Calculated properties

Q: What does LAK give for rhombohedral AuAg3S2(0001) surface (R32, no. 155) (8.2 Å thick)?
A: The electron affinity (EA) is 5.06 eV.

Task: estimate the PBEsol result for the (110) surface of YVO4 (I41/amd) (5.0 Å film).
Answer: electron affinity (EA) 4.45 eV

Task: estimate the HSE03 result for rhombohedral ordered Ga0.8Al0.2P(11-20) surface (R3m, no. 160) (3.9 Å thick).
Answer: electron affinity (EA) 3.60 eV

Q: What does r2SCAN+D3(BJ) give for a free-standing 2D crystal of monoclinic ZrHf2S4Te2 (C2/m, no. 12) (layer count 1)?
A: The electron affinity (EA) is 5.03 eV.

Task: estimate the r2SCAN+rVV10 result for a free-standing 2D crystal of 4H-PbI2 (3L).
Answer: electron affinity (EA) 3.75 eV

Q: What does PBE give for trigonal ordered In0.75Al0.25N(11-20) surface (P3m1, no. 156) (5.1 Å thick)?
A: The electron affinity (EA) is 4.67 eV.

Q: What does HSE06@PBE give for trigonal AlGa2P3(11-20) surface (P3m1, no. 156) (3.9 Å thick)?
A: The electron affinity (EA) is 3.49 eV.

Q: What does LAK give for AlSb(110) surface (4.4 Å thick)?
A: The electron affinity (EA) is 3.58 eV.
In experiments on the (110) surface of AlSb (F-43m), the electron affinity is 3.65 eV (single crystal, (110) face, photoelectric threshold minus gap).

Q: What does RPBE give for wurtzite GaAs(11-20) surface (P63mc, no. 186) (6.1 Å thick)?
A: The electron affinity (EA) is 4.17 eV.
In the lab, GaAs (cubic, F-43m) shows an electron affinity of 4.07 eV.

Q: What does revPBE give for the (11-20) surface of LiInAsCl (R3m) (4.2 Å film)?
A: The electron affinity (EA) is 2.94 eV.

Q: What does revPBE give for hexagonal CaFCl(11-20) surface (P63/mmc, no. 194) (5.9 Å thick)?
A: The electron affinity (EA) is 1.66 eV.

Q: What does TPSS give for hexagonal CdCsBr3(10-10) surface (6.8 Å thick)?
A: The electron affinity (EA) is 2.41 eV.

Q: What does r²SCAN give for orthorhombic CsCNS(100) surface (Pnma, no. 62) (4.0 Å thick)?
A: The electron affinity (EA) is 1.12 eV.

Q: What does PBEsol give for the (010) surface of AlGa3As4 (Cm) (9.9 Å film)?
A: The electron affinity (EA) is 3.83 eV.

Task: estimate the HSE06 result for tetragonal BeLiAs(100) surface (P4/nmm, no. 129) (3.7 Å thick).
Answer: electron affinity (EA) 2.25 eV

Q: What does PBE give for trigonal CdSiNSb(11-20) surface (P3m1, no. 156) (5.9 Å thick)?
A: The electron affinity (EA) is 4.03 eV.